Simulation summary

PET-OMAD-S (machine-learned potential) run on Sr4Se3O (Pm-3m) (remark: doubtful: the cell and its end members may not have kept one structure) finished: energy of mixing from SrO and SrSe in the Fm-3m structure = 225.2 meV/atom